Calculated properties

Q: What does rVV10 give for Hf2TaSnS8 (space group No. 156) (remark: without LO-TO splitting)?
A: The top optical phonon is 348 cm-1.

Task: estimate the rVV10 result for C2H7N3S2 (space group No. 2) (remark: without LO-TO splitting).
Answer: top optical phonon 3159 cm-1

Q: What does DFT (LDA) give for CuSnSb (space group F-43m) (remark: without LO-TO splitting)?
A: The top optical phonon is 115 cm-1.

Task: estimate the MACE-MPA-0 (machine-learned potential) result for UNiSb (space group No. 194) (remark: without LO-TO splitting).
Answer: top optical phonon 147 cm-1

Q: What does DFT-PBEsol give for Au4Zn4Ge (space group No. 139) (remark: without LO-TO splitting)?
A: The top optical phonon is 152 cm-1.

Q: What does SevenNet-0 (machine-learned potential) give for HfGeO4 (space group Cmmm) (remark: without LO-TO splitting)?
A: The top optical phonon is 767 cm-1.

Q: What does PET-OMat-S+D3(BJ) (machine-learned potential) give for C10H20MgO12 (space group No. 2) (under 1 GPa) (remark: without LO-TO splitting)?
A: The top optical phonon is 3517 cm-1.

Q: What does PET-OMat-S (machine-learned potential) give for Ni7Pb (space group No. 225) (remark: without LO-TO splitting)?
A: The top optical phonon is 290 cm-1.

Q: What does PET-OMat-S (machine-learned potential) give for VCoGe (space group No. 129) (remark: without LO-TO splitting)?
A: The top optical phonon is 326 cm-1.

Q: What does DFT-r2SCAN give for NbAl6 (space group C2/m) (remark: without LO-TO splitting)?
A: The top optical phonon is 345 cm-1.

Q: What does PET-OMat-S (machine-learned potential) give for CrTa4NbC6 (space group P2/m) (remark: without LO-TO splitting)?
A: The top optical phonon is 663 cm-1.

Task: estimate the MACE-MPA-0 (machine-learned potential) result for Mn2Co3Si (space group No. 194) (remark: without LO-TO splitting).
Answer: top optical phonon 438 cm-1

Q: What does MACE-MPA-0 (machine-learned potential) give for La2Zn3Hg5 (space group C2) (remark: without LO-TO splitting)?
A: The top optical phonon is 184 cm-1.

Task: estimate the PET-MAD-S 1.6+D3(BJ) (machine-learned potential) result for C18H10Cl2N2O4 (space group No. 14) (under 2 GPa) (remark: without LO-TO splitting).
Answer: top optical phonon 3255 cm-1

Q: What does MACE-MPA-0 (machine-learned potential) give for Pb3Cd2Se2Te3 (space group No. 71) (remark: without LO-TO splitting)?
A: The top optical phonon is 139 cm-1.

Task: estimate the DFT-PBEsol result for UBi2 (space group No. 62) (remark: without LO-TO splitting).
Answer: top optical phonon 128 cm-1